| Compound | System | Method | Remark | Stable charge state for EF from EV to EC in GaN [e] |
|---|---|---|---|---|
| N_3≡Sb configuration, Sb substituting for the dangling-bond Si, near the interface of Si3N4 on the polar GaN faces | 1.0 Å inside the a-Si3N4 layer, measured from interface 2 with the N-face (000-1) of GaN | TASK | one site in one model; shallow levels aren't counted | 0.00 |
| (V_O + F) near the interface of polar-oriented GaN with overlying SiO2 | 1.2 Å inside the a-SiO2 layer, measured from interface 1 with the Ga-face (0001) of GaN | r2SCAN | one site in one model; shallow levels aren't counted | 1 |
| interstitial H near the HfO2/GaN(0001) interface | in a-HfO2, 3.9 Å from interface 1 with the Ga face (0001) of GaN, relaxed with 1 O bond(s) at charge +1 and 3 Hf bond(s) at charge -1 | HISS | one site in one model; shallow levels aren't counted; includes a wider rearrangement of the stack | 1 |
| N vacancy with added O near the Al2SiO5/GaN(0001) interface | interface 1 (Al2SiO5 on Ga-polar GaN(0001)), 1.5 Å into the GaN | r2SCAN | one site in one model; shallow levels aren't counted | 1 |